C16H17ClO4 [P-1] / r²SCAN+rVV10 / m_e* at 5° from c: 3.3 m_0 / electron mass 11° off the [11̄0] direction: 6.2 m_0 / electron mass 15° off the [111̄] direction: 17 m_0
AmO₄Sr₂ [Pbam, no. 55] / r2SCAN / electron effective mass along the c axis: 1.9 m_0 / conduction-band effective mass along a: 6.0 m_0 / m_e* along b: 36 m_0
AgMgBr4 [P-1] / r²SCAN+rVV10 / electron mass 21° off the [11̄0] direction: 0.70 m_0 / m_e* at 15° from c: 3.2 m_0 / electron mass 28° off the [111̄] direction: 19 m_0
C₂₂H₂₀CdN₆O₁₀ [P1̄, no. 2] / r²SCAN+rVV10 / effective electron mass at 9° to the a direction: 6.2 m_0 / conduction-band effective mass 11° off the ac-plane normal: 18 m_0
K₃PO₄·7H₂O [P2₁, no. 4] / r2SCAN / m_e* along b: 0.52 m_0 / electron mass 10° off the [101̄] direction: 0.53 m_0 / electron mass 5° off the [101] direction: 0.54 m_0
C₆H₆BiCl₄N₃ [P1̄, no. 2] / r²SCAN+rVV10 / m_e* along [11̄0]: 5.2 m_0 / electron mass 7° off the [110] direction: 5.6 m_0
Cl₃NbO [P4₂/mnm, no. 136] / r²SCAN+rVV10 / electron effective mass in the ab plane: 11 m_0 / electron effective mass along the c axis: 0.45 m_0
Rb4MgCdSn2 [C2/m] / r2SCAN / m_e* at 2° from c: 0.33 m_0 / m_e* along b: 0.65 m_0 / electron mass in a direction 2° away from the perpendicular to the b–c plane: 1.3 m_0
F₆LiMgPd [P4₂nm, no. 102] / r2SCAN / electron effective mass in the ab plane: 1.8 m_0
Gd₂MoO₆ [I4̄2m, no. 121] / r2SCAN / electron effective mass in the ab plane: 2.4 m_0
AlBa₂F₉Zn [Pnma, no. 62] / r2SCAN / m_e* along b: 0.54 m_0 / electron effective mass along the c axis: 0.56 m_0 / conduction-band effective mass along a: 0.61 m_0
Cl₂₄CuGa₆Sb₇Te₈ [P1̄, no. 2] / r²SCAN+rVV10 / m_e* at 11° from c: 1.9 m_0 / conduction-band effective mass 14° off the ac-plane normal: 5.6 m_0 / effective electron mass at 24° to the a direction: 13 m_0